First-principles data

| formula | case | functional | remark | E_removal (easiest site found, any ligands from the surface) [eV] |
|---|---|---|---|---|
| initially bare Rh(111), after adsorbing 8.0 Br per nm² | removal of one surface atom as RhBr(g), 0.75 nm² cell | RPBE//r²SCAN+rVV10 | not checked against measurements; an upper bound; r2SCAN+rVV10's magnetism here may be an artefact | 3.36 |
| initially bare diamond(100), with symmetric dimers (2×1), after adsorbing 7.9 HF per nm² | removal of one surface atom as CF2(g), 1.01 nm² cell | rev-vdW-DF2//r²SCAN+rVV10 | not checked against measurements; an upper bound; r2SCAN+rVV10's magnetism here may be an artefact | 8.40 |
| reorganized form of the bare monoclinic ZrO2 (001) facet after HCl adsorption to a coverage of 8.4 nm⁻² | removal of one surface atom as H2O(g), 1.07 nm² surface cell | r²SCAN+rVV10 | not checked against measurements; a rebuilt layer, which a real surface needn't reach; an upper bound | 1.46 |
| Si(111)(2×2) + 7.8 I/nm², adsorbed on the bare adatom–rest-atom surface | removal of one surface atom as SiI4(g), 1.53 nm² surface cell | r²SCAN+rVV10 | not checked against measurements; a rebuilt layer, which a real surface needn't reach; an upper bound | 2.86 |
| amorphous Si2N2O functionalized with 1.7 NH2, 3.4 OH and 3.4 NH nm⁻², plus 3.4 adsorbed HF nm⁻² | removal of one surface atom as NH3(g), 1.18 nm² surface cell | r²SCAN+rVV10 | not checked against measurements; a rebuilt layer, which a real surface needn't reach; an upper bound; one patch of a glass that a learned potential made; the starting surface has a lower form | 0.59 |
| Ge(100)-(2×1) passivated with one H per dimer atom (two per dimer) at an adsorbed HCl coverage of 0.8 per nm² | removal of one surface atom as GeH2(g), 1.28 nm² surface cell | HSE06//r²SCAN+rVV10 | not checked against measurements; a rebuilt layer, which a real surface needn't reach; an upper bound | 3.70 |
| initially bare tetragonal SrTiO3(001), SrO-ended, after adsorbing 9.9 HBr per nm² | removal of one surface atom as H2O(g), 1.21 nm² cell | rev-vdW-DF2//r²SCAN+rVV10 | not checked against measurements; a lower structure may exist; a rebuilt layer, which a real surface needn't reach; an upper bound | 1.65 |
| initially bare anatase TiO2(001), after adsorbing 10.9 HF per nm² | removal of one surface atom as H2O(g), 1.28 nm² cell | rev-vdW-DF2//r²SCAN+rVV10 | not checked against measurements; a rebuilt layer, which a real surface needn't reach; an upper bound; the starting surface has a lower form | 0.59 |
| AlN(0001) after 1.0 HCl per nm² adsorb on a surface having three Al–NH2 and one Al–NH3 per four top-layer Al atoms | removal of one surface atom as NH3(g), 1.00 nm² surface cell | rev-vdW-DF2//r²SCAN+rVV10 | not checked against measurements; a rebuilt layer, which a real surface needn't reach; an upper bound; the polar slab has an unscreened field | 1.79 |
| originally adsorbate-free amorphous InGaZnO4 following oxygen-to-chlorine exchange (6.0 O removed per nm², 2 Cl added per O removed) | removal of one surface atom as ZnCl2(g), 1.16 nm² surface cell | r²SCAN+rVV10 | not checked against measurements; a rebuilt layer, which a real surface needn't reach; an upper bound; one patch of a glass that a learned potential made | 2.34 |
| initially unpassivated ruthenium (10-10) surface with fluorine adsorbed to an areal density of 4.4 atoms/nm² | removal of one surface atom as Ru(g), 0.92 nm² surface cell | r²SCAN+rVV10 | not checked against measurements; an upper bound; its electronic state is in doubt; r2SCAN+rVV10's magnetism here may be an artefact | 7.84 |
| O-covered buckled-dimer Si0.5Ge0.5(100)-p(2×2) (1.6 O per nm², starting from the bare surface) | removal of one surface atom as SiO(g), 1.23 nm² surface cell | rev-vdW-DF2//r²SCAN+rVV10 | not checked against measurements; a rebuilt layer, which a real surface needn't reach; an upper bound; one random arrangement of the alloy | 3.59 |